When Mn on In's site in InAl3P4 (space group P-43m) (an ordered alloy) is calculated with r²SCAN, the Bader charge on Mn for defect charge state q = +1 is 0.99 e, the Bader charge on Mn for defect charge state q = 0 is 1.02 e and the Bader charge on Mn for defect charge state q = -1 is 1.01 e.